DFT results

Within the Boltzmann equation for a metal (r²SCAN, scaled by Ziman's formula, with PBEsol's spin-orbit correction), Hf2B2N [R-3m, no. 166] is found to have a phonon-limited resistivity at 77 K from the Ziman formula (r2SCAN, including any spin-orbit correction) of 1.26 μΩ·cm.